DFT results

gaseous SiHClBrI⁺ (doublet, cation of: bromochloroiodosilane) was studied in ωB97X-D3(BJ), where its bromine–silicon–iodine angle equals 83 °, its chlorine–silicon–hydrogen angle equals 116 °, its chlorine–silicon–iodine angle equals 113 ° and its hydrogen–silicon–iodine angle equals 111 °.